We ran PBEsol on La2STeH2 [P-3m1] (+2% [1-100] uniaxial strain) (remark: doubtful) and found that its directionally averaged hole effective mass (harmonic mean) is 0.633 m₀.

We ran TASK on LaCdPTe [R-3m] and found that its directionally averaged hole effective mass (harmonic mean) is 1.077 m₀.

We ran r2SCAN+rVV10 on C4H6N6O3 [C2/c] (remark: doubtful) and found that its directionally averaged hole effective mass (harmonic mean) is 5.549 m₀.

We ran N12 on SiCl2F3I [Cmce] (P = 2 GPa) and found that its directionally averaged hole effective mass (harmonic mean) is 1.226 m₀.